DFT results

Crystal	Space group	System	Theory	Result
Pb₂AcBr₂F₅	C2/m, no. 12	-	r2SCAN+rVV10	mean surface energy of the equilibrium morphology 0.36 J/m^2; percentage of total facet area from the dominant form in the equilibrium morphology 54 %; Wulff shape flatness 2.55; elongation of the equilibrium morphology 1.06; sphericity of the Wulff shape 0.79; energy of formation for a particle 5 nanometres in size -2.878 eV atom⁻¹
LiCa₂CeSeS₃	Pnma, no. 62	-	r²SCAN	mean surface energy of the equilibrium morphology 0.46 J/m^2; percentage of total facet area from the dominant form in the equilibrium morphology 67 %; Wulff shape flatness 1.02; elongation of the equilibrium morphology 1.03; sphericity of the Wulff shape 0.81; energy of formation for a particle 5 nanometres in size -2.109 eV atom⁻¹
Cd₆HfO₈	Fm3̄m, no. 225	-	r²SCAN	mean surface energy of the equilibrium morphology 0.84 J/m^2; Wulff shape flatness 1; elongation of the equilibrium morphology 1; energy of formation for a particle 5 nanometres in size -1.594 eV atom⁻¹
In2Nb3HS6	P-3c1	face: (0 0 1)	r2SCAN+rVV10	mean surface energy of the equilibrium morphology 0.46 J/m^2; percentage of total facet area from the dominant form in the equilibrium morphology 66 %; Wulff shape flatness 4.39; elongation of the equilibrium morphology 1; sphericity of the Wulff shape 0.66; energy of formation for a particle 5 nanometres in size -0.905 eV atom⁻¹
AgPaO₃	Pnma, no. 62	-	r²SCAN	mean surface energy of the equilibrium morphology 1.01 J/m^2; percentage of total facet area from the dominant form in the equilibrium morphology 47 %; Wulff shape flatness 1.07; elongation of the equilibrium morphology 1; sphericity of the Wulff shape 0.94; energy of formation for a particle 5 nanometres in size -2.598 eV atom⁻¹
GeSi₂P₃	P4/m, no. 83	-	r²SCAN	mean surface energy of the equilibrium morphology 0.49 J/m^2; percentage of total facet area from the dominant form in the equilibrium morphology 76 %; Wulff shape flatness 1; elongation of the equilibrium morphology 2.15; sphericity of the Wulff shape 0.81; energy of formation for a particle 5 nanometres in size -0.011 eV atom⁻¹
Na₂WO₄	Fd3̄m, no. 227	-	r²SCAN	mean surface energy of the equilibrium morphology 0.58 J/m^2; Wulff shape flatness 1; elongation of the equilibrium morphology 1; sphericity of the Wulff shape 0.91; energy of formation for a particle 5 nanometres in size -2.276 eV atom⁻¹
V2O5	P4/n	-	r²SCAN	mean surface energy of the equilibrium morphology 0.25 J/m^2; percentage of total facet area from the dominant form in the equilibrium morphology 39 %; Wulff shape flatness 2.71; elongation of the equilibrium morphology 1; sphericity of the Wulff shape 0.80; energy of formation for a particle 5 nanometres in size -2.448 eV atom⁻¹
CsLa₃Ni₈Ge₆As₂	P4/mmm, no. 123	-	r²SCAN	mean surface energy of the equilibrium morphology 0.65 J/m^2; percentage of total facet area from the dominant form in the equilibrium morphology 58 %; Wulff shape flatness 3.11; elongation of the equilibrium morphology 1; sphericity of the Wulff shape 0.75; energy of formation for a particle 5 nanometres in size -0.511 eV atom⁻¹
Ni₁₁CuSn₂Te₄	P4mm, no. 99	-	r²SCAN	mean surface energy of the equilibrium morphology 0.54 J/m^2; percentage of total facet area from the dominant form in the equilibrium morphology 67 %; Wulff shape flatness 4.17; elongation of the equilibrium morphology 1; sphericity of the Wulff shape 0.67; energy of formation for a particle 5 nanometres in size -0.048 eV atom⁻¹
SrSn2As2	R-3m	-	r2SCAN+rVV10	mean surface energy of the equilibrium morphology 0.46 J/m^2; percentage of total facet area from the dominant form in the equilibrium morphology 46 %; Wulff shape flatness 1.43; elongation of the equilibrium morphology 1; sphericity of the Wulff shape 0.85; energy of formation for a particle 5 nanometres in size -0.544 eV atom⁻¹
Rb₂MgSnSe₄	I4̄2m, no. 121	-	r2SCAN+rVV10	mean surface energy of the equilibrium morphology 0.40 J/m^2; percentage of total facet area from the dominant form in the equilibrium morphology 42 %; Wulff shape flatness 1; elongation of the equilibrium morphology 1.98; sphericity of the Wulff shape 0.89; energy of formation for a particle 5 nanometres in size -1.085 eV atom⁻¹